Simulation summary

| crystal | space group | system | theory | remark | result | experimental value |
|---|---|---|---|---|---|---|
| KYNb2O6 | P4/mmm | - | rVV10 | - | average DOS within approximately ±0.2 eV of the Fermi level 0.321 states/eV per atom | - |
| CSi7 | Amm2 | - | LDA | - | average DOS within approximately ±0.2 eV of the Fermi level 0.085 states/eV per atom | - |
| HfWN2 | P-6m2 | - | LDA | - | average DOS within approximately ±0.2 eV of the Fermi level 0.346 states/eV per atom; average vF 2.806 10⁵ m/s | - |
| Ag2MnSn | Fm-3m | - | LDA | - | average DOS within approximately ±0.2 eV of the Fermi level 0.382 states/eV per atom; average vF 6.379 10⁵ m/s; spin polarization near the Fermi level -36.04 %; maximum spin magnetic moment on a single atom 3.721 μ_B | - |
| FeNiCdZn | Pmm2 | -2.4% biaxial strain in the (001) plane | PBE | - | average DOS within approximately ±0.2 eV of the Fermi level 0.621 states/eV per atom; average vF 3.495 10⁵ m/s; spin polarization near the Fermi level -45.39 %; maximum spin magnetic moment on a single atom 2.615 μ_B; strain energy per atom 9.283 meV atom⁻¹; mean in-plane normal stress in the tension-positive convention -4.148 GPa | - |
| NiO | Fm-3m | - | r2SCAN | doubtful | average DOS within approximately ±0.2 eV of the Fermi level 0.880 states/eV per atom; average vF 4.254 10⁵ m/s | - |
| 1T-GeSe2 | P-3m1 | on the lattice of SnSe2 | rev-vdW-DF2 | doubtful | average DOS within approximately ±0.2 eV of the Fermi level 0.333 states/eV per atom | - |
| SnCd4STe4 | R3m | on the lattice of SnGe4STe4 | rev-vdW-DF2 | - | average DOS within approximately ±0.2 eV of the Fermi level 0.234 states/eV per atom | - |
| MnFeNi2 | Pmmm | - | r2SCAN | - | average DOS within approximately ±0.2 eV of the Fermi level 0.554 states/eV per atom; average vF 4.600 10⁵ m/s; spin polarization near the Fermi level -49.70 %; maximum spin magnetic moment on a single atom 3.763 μ_B | - |
| hcp Ru | - | at 5 GPa | PBEsol | - | average DOS within approximately ±0.2 eV of the Fermi level 0.775 states/eV per atom; average vF 6.708 10⁵ m/s; melting temperature Tm 2941 K | Ru (cph, P63/mmc) at ambient pressure: melting point 2310 °C |
| LaGe | Pnma | - | PBEsol | - | average DOS within approximately ±0.2 eV of the Fermi level 0.855 states/eV per atom | - |
| ordered HfSe0.5S0.5 | Imm2 | - | LAK | - | average DOS within approximately ±0.2 eV of the Fermi level 0.056 states/eV per atom | - |
| Cu3GeO4 | Cm | on the lattice of Sn3GeO4 | PBE | - | average DOS within approximately ±0.2 eV of the Fermi level 0.783 states/eV per atom; spin polarization near the Fermi level 2.76 %; maximum spin magnetic moment on a single atom 0.095 μ_B | - |
| MnFePt2 | I-4m2 | -1% uniaxial strain along [001] | PBE | - | average DOS within approximately ±0.2 eV of the Fermi level 0.707 states/eV per atom; average vF 3.165 10⁵ m/s; spin polarization near the Fermi level 54.63 %; maximum spin magnetic moment on a single atom 3.508 μ_B; strain energy per atom 0.774 meV atom⁻¹; axial stress under uniaxial loading (tensile positive) -1.610 GPa | - |
| PbSnPBi | R3m | - | LAK | - | average DOS within approximately ±0.2 eV of the Fermi level 0.388 states/eV per atom; average vF 7.524 10⁵ m/s | - |
| LaPd2Sb2 | P4/nmm | -0.5% biaxial strain in the (100) plane | optB88-vdW | - | average DOS within approximately ±0.2 eV of the Fermi level 0.375 states/eV per atom; strain energy per atom 0.169 meV atom⁻¹; mean in-plane normal stress in the tension-positive convention -0.417 GPa | - |